Simulation summary

With r2SCAN meta-GGA, we obtain for orthorhombic Mg6ZnBeS8 (Amm2, orthorhombic) an energy of mixing from BeMg3S4 and ZnMg3S4 in the I-42m structure of 4.547 meV/atom.